ordered LaAs₀.₅Sb₀.₅(110) surface (#123), slab thickness = 18.9 Å by DFT-PBEsol -> density of states within about 0.2 eV of the Fermi level 0.097 states/eV per atom
Ag9Cu (P4/m), (101) surface, 13.5 Å film by DFT-HSE06 -> calculated band gap 0.00 eV
RbIn₄I₅ (#87) by r²SCAN+SOC -> formation energy -0.85 eV per atom
MnAu₁₄Ge (#38), Vac_Au[0] (site 5 of 7), 32-site supercell, all Δμ = 0 relative to the elemental phases by PET-OMat-S (machine-learned potential) -> formation energy 0.39 eV